DFT results

When MoGa2O6 (space group No. 136) is calculated with r²SCAN, the average Bader volume per Ga atom is 6.9 Å^3, the average Bader volume per Mo atom is 8.3 Å^3 and the average Bader volume per O atom is 11.8 Å^3.
We ran r²SCAN on MgRhSn (space group P-62m) and found that its imaginary dielectric function ε2 (interband only) at 3 eV is 8.9 and its imaginary dielectric function ε2 (interband only) at 5 eV is 7.6.
We ran r2SCAN+rVV10 shifted to the HSE06 gap on RaMg2Bi2 (space group P-3m1) and found that its refractive index perpendicular to the c axis at 589 nm is 4.14 and its real part of the refractive index for E ∥ c at 589 nm is 4.54.
When CoY6Br10 (space group No. 2) is calculated with r2SCAN+rVV10, the electron effective mass along an axis tilted 15 degrees from [01−1] is 19 mₑ and the effective electron mass at 13° to the a direction is 33 mₑ.
When CeLaH2Cl4 (space group No. 187) is calculated with r2SCAN+rVV10, the volume per atom is 22.3 Å3/atom.
We ran r²SCAN on ZnFe7 (space group No. 139) and found that its optical reflectivity R at 450 nm is 49 %, its optical reflectivity R at 550 nm is 51 %, its optical reflectivity R at 633 nm is 54 % and its optical reflectivity R at 650 nm is 55 %.
We ran r2SCAN+rVV10 on GaPSe4 (space group P222) and found that its average Bader charge of Ga is 1.09 e, its average Bader charge of P is 0.52 e and its average Bader charge of Se is -0.40 e.
We ran r²SCAN on Zr3TiCu2 (space group P4mm) and found that its spectral extent of optical hyperbolicity is 0.00 eV and its average interband contribution to Im(ε) in the 800–2500 nm range is 44.
When α-ZrI2 is calculated with r2SCAN+rVV10, the average Bader charge of Zr is 1.26 e and the average Bader charge of I is -0.63 e.
When AlV6Ge (space group No. 200) is calculated with r²SCAN, the density of states at the Fermi level is 1.09 per eV per atom.
When Bi3InMgLa (space group No. 11) is calculated with r2SCAN+rVV10, the bismuth 6s occupation number per atom is 1.7, the DOS-weighted average of E − EF over occupied Bi 6s states is -11.21 eV, the bismuth 6p occupation number per atom is 3.7 and the DOS-weighted average of E − EF over occupied Bi 6p states is -2.72 eV.
We ran r²SCAN on Sc4RhAg (space group F-43m) and found that its volume per atom is 20.6 Å3/atom.
We ran r²SCAN on CeCa2O4 (space group No. 55) and found that its energy above hull (E_hull) is 39 meV per atom, its atomisation energy per atom is 6.18 eV per atom and its crystallographic density Dx is 4.66 g/cm3.
When Ga3Lu (space group No. 221) is calculated with r²SCAN, the bare plasma frequency ωpl is 7.45 eV, the √⟨v_F²⟩ is 9.54 ×10⁵ m/s and the interconnect figure of merit ρλ is 9.25 ×10⁻¹⁶ Ω m².
We ran HSE on K3ScU2Se6 (space group C2/m) and found that its computed smallest direct band-gap energy Eg,dir is 0.89 eV.
When AlFeZr (space group No. 38) is calculated with r²SCAN, the bare plasma frequency ωpl is 2.38 eV, the √⟨v_F²⟩ is 2.34 ×10⁵ m/s, the interconnect figure of merit ρλ is 22.3 ×10⁻¹⁶ Ω m², the minimum plasma frequency is 2.25 eV, the ħω_p (max) is 2.48 eV and the resistivity–mean free path product along the best axis is 20.1 ×10⁻¹⁶ Ω m².
When MnInB2O6 (space group No. 2) is calculated with r2SCAN+U, the manganese 3d occupation number per atom is 4.9, the manganese 3d band centre (filled states only, valence band top at zero) is -3.61 eV, the indium 5s occupation number per atom is 0.5, the indium 5s band centre (filled states only, valence band top at zero) is -6.24 eV, the indium 5p occupation number per atom is 0.7 and the indium 5p band centre (filled states only, valence band top at zero) is -4.72 eV.
When Zn3Ag5Ba2 (space group No. 115) is calculated with r²SCAN, the average Bader charge of Ba is 1.29 e, the average Bader charge of Ag is -0.41 e and the average Bader charge of Zn is -0.18 e.
We ran r2SCAN+U+rVV10 on NiCsSbCl6 (space group No. 149) and found that its magnitude of ms(Ni) with SOC is 1.69 μ_B and its spin contribution to the total magnetic moment with SOC is 2.00 μB per formula unit.
When Co3MgO6 (space group No. 5) is calculated with HSE, the computed Eg is 2.63 eV.
We ran r²SCAN on iridium-193 Mössbauer spectra of double perovskite IrCeSr2O6 and found that its isomer shift (IS) at the Ir site relative to Ir metal is -0.93 mm/s.
When NiLuSi2 (space group No. 63) is calculated with r²SCAN, the density of states at the Fermi level is 0.31 per eV per atom.
We ran r²SCAN on CaC2 (space group No. 71) and found that its energy separation ΔE to the next valence band is 0.73 eV.
When Tl2AsOF5 (space group No. 107) is calculated with r2SCAN+rVV10, the volume per atom is 16.7 Å3/atom.